First-principles data

Task: estimate the GGA-PBEsol result for a (110) film of InN (about 11 Å thick, with Al for the outermost In).
Answer: electron affinity 4.97 eV